Computed values

At the r2SCAN level, Pt_i in cuprite red copper oxide shows a Bader charge of the Pt atom in charge state 0 of 0.01 e.